First-principles data

trigonal W₂Sn₂S₄Te₃Se in P3m1 was studied in rVV10, where its density ρ equals 6.646 g cm⁻³, its average distance from each atom to its closest neighbor equals 2.680 Å, its lattice parameter a equals 3.527 Å, its unit-cell parameter c equals 27.72 Å, its average distance from Se to its 3 nearest neighbors equals 2.753 Å and its average distance from Te to its 3 nearest neighbors equals 3.033 Å.